Calculated properties

crystal & symmetry & method & result \\
\hline
CuVO2 & R-3m & DFT (r2SCAN) & density 5.60 g/cm³; energy above competing phases 119 meV/atom; cohesive energy 5.42 eV/atom \\
cubic NaBa₂BrO₆ & Fm3̄m & DFT (r2SCAN) & formation energy -1.6 eV/atom \\
hexagonal ZnGa₂SiS₆ & P6₃/mcm & r²SCAN+rVV10 & volume 19 Å³/atom \\
triclinic Ge₃MoN₄ & P1̄ & r²SCAN+rVV10 & density 5.67 g/cm³; energy above competing phases 27 meV/atom; cohesive energy 4.96 eV/atom; states at Fermi level 0.04 per eV per atom \\